{"formula": "bare Ru(0001) versus amorphous SiO2 with 4.1 OH per nm²", "case": "initial uptake of bis(2,4-dimethylpentadienyl)ruthenium after the inhibitor acetylacetone (enol) (100 Pa; a layer with a one-molecule gap in each cell wherever it stays), precursor at 10 Pa", "xc": "transition-state theory on r2SCAN+rVV10 (no better than guessing on published processes)", "remark": "this method missed its lab check on sticking probabilities; first steps on ideal surfaces, not a film's selectivity; one patch of a glass that a learned potential made; the slab has a lower form; this approach missed its lab check on selectivity; uptake on Ru(0001) may be too high; uptake on SiO2 is rough", "log10 uptake rate on Ru(0001) minus log10 uptake rate on SiO₂ at 150 °C": 9.3, "log10 uptake rate on Ru(0001) minus log10 uptake rate on SiO₂ at 250 °C": 6.5, "log10 uptake rate on Ru(0001) minus log10 uptake rate on SiO₂ at 350 °C": 5.1}